Calculations on C26H17I2NO4 (P-1) with HSE06+D3(BJ) (remark: doubtful: it includes the strain energy of another functional's geometry) yield a formation energy per atom of -0.1 eV per atom.
With OFR2, we obtain for CdGa2 (I4/mmm) a formation energy per atom of 0.1 eV per atom.
With r²SCAN, we obtain for Pb3Cu2O5 (Immm) a formation energy per atom of -0.9 eV per atom.
With r²SCAN, we obtain for KAu2PO4 (I-42m) a formation energy per atom of -1.3 eV per atom.
Calculations on BaSr2RhO5 (Immm) with OFR2 (remark: doubtful: it includes the strain energy of another functional's geometry) yield a formation energy per atom of -2.3 eV per atom.
With r2SCAN+rVV10, we obtain for Ru2SiGe (P3m1) (remark: doubtful: it includes the strain energy of another functional's geometry) a formation energy per atom of -0.4 eV per atom.
With MS1, we obtain for FeSn4 (P4/mcc) a formation energy per atom of 0.0 eV per atom.
Calculations on C12H4I4Te2S4 (P-1) with HSE06+D3(BJ) yield a formation energy per atom of 0.3 eV per atom.
With PET-OMat-S (machine-learned potential), we obtain for Ta3P4 (Immm) a formation energy per atom of -0.7 eV per atom.
With AM05, we obtain for CoAgRu6 (P2/m) (remark: doubtful: it includes the strain energy of another functional's geometry) a formation energy per atom of 0.3 eV per atom.
With r²SCAN, we obtain for Sc2FeRuCo4C2 (I4/mmm) a formation energy per atom of -0.2 eV per atom.
Calculations on NdSiO (C2/m) with PBEsol (remark: not the ground state) yield a formation energy per atom of -2.1 eV per atom.
Calculations on Zr2I4BrCl (Pm) with rev-vdW-DF2 yield a formation energy per atom of -1.5 eV per atom.
With LDA, we obtain for LaMnTiSn2 (I-4m2) (remark: doubtful: it includes the strain energy of another functional's geometry) a formation energy per atom of -0.3 eV per atom.
Calculations on monoclinic Nb6C5 (C2/m) with r²SCAN yield a formation energy per atom of -0.8 eV per atom.
Calculations on MnGeO4 (C2/m) with rVV10 yield a formation energy per atom of -1.7 eV per atom.
With MACE-MPA-0 (machine-learned potential), we obtain for LiMnBi (P4/nmm) (remark: not the ground state) a formation energy per atom of 0.0 eV per atom.
With r²SCAN, we obtain for Y3Ir (Cmcm) a formation energy per atom of -0.6 eV per atom.
Measurements on NaHSe (II, R-3m) find a formation enthalpy of -27.8 kcal/mol. With N12, we obtain for NaHSe (P4/nmm) (remark: doubtful: it includes the strain energy of another functional's geometry) a formation energy per atom of -0.5 eV per atom.
Calculations on BaRh3Pb2 (P6/mmm) with PBEsol yield a formation energy per atom of -0.2 eV per atom.
With r²SCAN, we obtain for Ti4V2Ge5 (Ibam) a formation energy per atom of -0.7 eV per atom.
With r²SCAN, we obtain for Ga3Al5PAs7 (Pm) a formation energy per atom of -0.6 eV per atom.
Calculations on Ag2CuAl6 (Immm) with MACE-MPA-0 (machine-learned potential) yield a formation energy per atom of -0.1 eV per atom.
Calculations on Au2In2Sb (P3m1) with revTPSS (remark: doubtful: it includes the strain energy of another functional's geometry) yield a formation energy per atom of 0.0 eV per atom.